DFT results

LaSnSiSb (Pmmm) by TM (remark: doubtful: the cell and its end members may not have kept one structure) => energy relative to the composition-weighted average of LaSn2Sb and LaSi2Sb in their P4/mmm forms 23.06 meV/atom
ordered LaSn0.5Si1.5Sb (Fmmm) by r2SCAN (remark: doubtful: the cell and its end members may not have kept one structure) => energy relative to the composition-weighted average of LaSn2Sb and LaSi2Sb in their P4/mmm forms 30.26 meV/atom